DFT results

Calculations on NbW<sub>4</sub> [C2/m] with r²SCAN yield an ω<sub>p</sub>,mid/ω<sub>p</sub>,max (principal values) of 1, a solar absorptivity of a planar surface of 36 %, a visible light transmission (VLT) at 10 nm film thickness of 20 %, a LSPR quality factor −ε′/ε″ (λ = 350 nm) of 0.00, an optical reflectivity at a wavelength of 350 nm of 49 % and a reflectance contrast between polarisations at 350 nm of 0 points. With r2SCAN+rVV10, we obtain for SrCu2As2 [I4/mmm] an ω<sub>p</sub>,mid/ω<sub>p</sub>,max (principal values) of 1, a solar absorptivity of a planar surface of 52 %, a visible light transmission (VLT) at 10 nm film thickness of 50 %, a LSPR quality factor −ε′/ε″ (λ = 633 nm) of 0.20, an optical reflectivity at a wavelength of 633 nm of 41 % and a reflectance contrast between polarisations at 633 nm of 51 points. Calculations on Cu2 Pr1 Si2 [I4/mmm] with r2SCAN+rVV10 yield an ω<sub>p</sub>,mid/ω<sub>p</sub>,max (principal values) of 0.98, a solar absorptivity of a planar surface of 46 %, a visible light transmission (VLT) at 10 nm film thickness of 27 %, a LSPR quality factor −ε′/ε″ (λ = 633 nm) of 0.00, an optical reflectivity at a wavelength of 633 nm of 53 % and a reflectance contrast between polarisations at 633 nm of 2 points. With r2SCAN+rVV10, we obtain for Sc<sub>4</sub>Sb<sub>3</sub>Te [Cmmm] an ω<sub>p</sub>,mid/ω<sub>p</sub>,max (principal values) of 0.99, a solar absorptivity of a planar surface of 59 %, a visible light transmission (VLT) at 200 nm film thickness of 0.00 %, a LSPR quality factor −ε′/ε″ (λ = 555 nm) of 0.00, an optical reflectivity at a wavelength of 555 nm of 42 % and a reflectance contrast between polarisations at 555 nm of 1 points.